[ωB97X-D3(BJ)] gaseous BMe2Ph, name: dimethyl(phenyl)borane: Hirshfeld charge on B = 0.19 e, net Hirshfeld charge of each methyl (CH3) ligand = -0.07 e, Hirshfeld population charge on the phenyl ligand = -0.06 e